Task: estimate the PET-MAD-S 1.6 (machine-learned potential) result for the magnesium zinc mercury telluride MgZnHgTe3 in No. 20.
Answer: formation energy -0.62 eV/atom